Simulation summary

Crystal; Case; Functional; Remark; Result
InGaZnO4 (R3m) with W on 11.1% of the Zn sites (1.4×10²¹ cm⁻³); crystal with Ga and Zn in separate layers, periodic array of neutral dopants, at the undoped r2SCAN lattice, site symmetry m, no spin-orbit coupling; TASK on r2SCAN geometries; the same calculation in HSE06 missed its lab check; "calculated ΔEg (undoped host, same electron density, jellium background) -0.052 eV; absorption-edge blueshift for the pristine host with as many added electrons and a uniform compensating background 1.766 eV; optical effective mass for the same electron doping modelled by a uniform neutralising background instead of dopants 0.623 mₑ; unscreened plasma energy Ep of the undoped host with an equal conduction-electron density on a uniform positive background 2.46 eV"
Ti-doped InGaZnO4 (R3m, 6.25% of Zn sites, 7.7×10²⁰ cm⁻³); non-SOC calculation, crystal with distinct Ga and Zn layers, ordered array of charge-neutral dopants, undoped lattice constants from r2SCAN; r2SCAN; the same calculation in HSE06 missed its lab check; "calculated ΔEg (undoped host, same electron density, jellium background) 0.000 eV; absorption-edge blueshift for the pristine host with as many added electrons and a uniform compensating background 1.447 eV; optical effective mass for the same electron doping modelled by a uniform neutralising background instead of dopants 0.497 mₑ; unscreened plasma energy Ep of the undoped host with an equal conduction-electron density on a uniform positive background 2.06 eV"
Ta-substituted In2O3 (Ia-3, 3.12% of In atoms replaced, dopant density 9.5×10²⁰ cm⁻³); periodic supercell, dopant charge state q = 0, site next to 6 O, undoped r2SCAN cell parameters, site point group 2, SOC not included; LAK on r2SCAN geometries; "the same calculation in HSE06 missed its lab check; another form is close in energy, and other methods may prefer it"; "calculated ΔEg (undoped host, same electron density, jellium background) -0.015 eV; absorption-edge blueshift for the pristine host with as many added electrons and a uniform compensating background 1.671 eV; optical effective mass for the same electron doping modelled by a uniform neutralising background instead of dopants 0.462 mₑ; unscreened plasma energy Ep of the undoped host with an equal conduction-electron density on a uniform positive background 2.39 eV"
P-doped 2H-WS2 (P63/mmc) with 2.08% of S sites substituted (7.7×10²⁰ cm⁻³); layered crystal in bulk form, neutral dopant superlattice, r2SCAN+rVV10 cell parameters of the undoped host, SOC excluded; TASK on r2SCAN+rVV10 geometries; the same calculation in HSE06 missed its lab check; "calculated bandgap shift of the undoped host with the same number of holes and a uniform compensating background 0.005 eV; m*_opt (undoped host + jellium, same hole concentration) 0.761 mₑ; unscreened plasma frequency ħω_p (undoped host, same hole density, compensating jellium) 1.18 eV"
GaAs (F-43m) at a substitutional C doping level of 6.9×10²⁰ cm⁻³ (As-site dopant fraction x = 3.12%); periodic neutral impurities, r2SCAN lattice of the undoped host, spin-orbit coupling neglected; HSE06 on r2SCAN geometries; this method missed its lab check; "calculated bandgap shift of the undoped host with the same number of holes and a uniform compensating background -0.017 eV; optical bandgap increase of the undoped host with as many holes in a homogeneous neutralizing background 0.424 eV; m*_opt (undoped host + jellium, same hole concentration) 0.401 mₑ; unscreened plasma frequency ħω_p (undoped host, same hole density, compensating jellium) 1.54 eV"
SiGe (F-43m) at a substitutional P doping level of 7.3×10²⁰ cm⁻³ (Ge-site dopant fraction x = 3.12%); atomically ordered alloy, neutral dopants on a regular lattice, r2SCAN cell of the dopant-free crystal, SOC off; HSE06 on r2SCAN geometries; this method missed its lab check; "calculated ΔEg (undoped host, same electron density, jellium background) -0.026 eV; optical effective mass for the same electron doping modelled by a uniform neutralising background instead of dopants 0.358 mₑ; unscreened plasma energy Ep of the undoped host with an equal conduction-electron density on a uniform positive background 1.68 eV"
SiGe (F-43m) with Ga on 1.56% of the Ge sites (3.7×10²⁰ cm⁻³); ordered alloy, periodic array of neutral dopants, at the undoped r2SCAN lattice, no spin-orbit coupling; r2SCAN; the same calculation in HSE06 missed its lab check; "calculated bandgap shift of the undoped host with the same number of holes and a uniform compensating background 0.008 eV; m*_opt (undoped host + jellium, same hole concentration) 0.299 mₑ; unscreened plasma frequency ħω_p (undoped host, same hole density, compensating jellium) 1.30 eV"
Si3Ge (P-4m2) doped with antimony to 7.5×10²⁰ cm⁻³ (6.25% of the germanium sites); atomically ordered alloy, neutral dopants on a regular lattice, r2SCAN cell of the dopant-free crystal, SOC off; r2SCAN; the same calculation in HSE06 missed its lab check; calculated ΔEg (undoped host, same electron density, jellium background) -0.001 eV
SnO2 (P42/mnm) with a substitutional phosphorus concentration of 1.1×10²¹ cm⁻³ (4.17% of the tin positions); periodic neutral impurities, r2SCAN lattice of the undoped host, spin-orbit coupling neglected; HSE06 on r2SCAN geometries; this method missed its lab check; "calculated ΔEg (undoped host, same electron density, jellium background) -0.113 eV; absorption-edge blueshift for the pristine host with as many added electrons and a uniform compensating background 1.437 eV; optical effective mass for the same electron doping modelled by a uniform neutralising background instead of dopants 0.377 mₑ; unscreened plasma energy Ep of the undoped host with an equal conduction-electron density on a uniform positive background 2.05 eV"
Si3Ge (P-4m2) doped with tellurium to 7.5×10²⁰ cm⁻³ (2.08% of the silicon sites); ordered alloy, periodic array of neutral dopants, site beside 2 Si and 2 Ge, at the undoped r2SCAN lattice, site symmetry mm2, no spin-orbit coupling; r2SCAN; "the same calculation in HSE06 missed its lab check; another form is close in energy, and other methods may prefer it"; calculated ΔEg (undoped host, same electron density, jellium background) -0.006 eV
Al-doped InGaZnO4 (R3m, 4% of Zn sites, 4.9×10²⁰ cm⁻³); non-SOC calculation, crystal with distinct Ga and Zn layers, ordered array of charge-neutral dopants, undoped lattice constants from r2SCAN; LAK on r2SCAN geometries; the same calculation in HSE06 missed its lab check; "calculated ΔEg (undoped host, same electron density, jellium background) 0.006 eV; absorption-edge blueshift for the pristine host with as many added electrons and a uniform compensating background 0.773 eV; optical effective mass for the same electron doping modelled by a uniform neutralising background instead of dopants 0.359 mₑ; unscreened plasma energy Ep of the undoped host with an equal conduction-electron density on a uniform positive background 1.37 eV"
heavily iodine-doped ZnO (P63mc, 2.78% of the oxygen replaced, 1.2×10²¹ dopant atoms/cm³); periodic neutral impurities, r2SCAN lattice of the undoped host, spin-orbit coupling neglected; HSE06 on r2SCAN geometries; this method missed its lab check; "calculated ΔEg (undoped host, same electron density, jellium background) -0.136 eV; absorption-edge blueshift for the pristine host with as many added electrons and a uniform compensating background 1.223 eV; optical effective mass for the same electron doping modelled by a uniform neutralising background instead of dopants 0.437 mₑ; unscreened plasma energy Ep of the undoped host with an equal conduction-electron density on a uniform positive background 1.93 eV"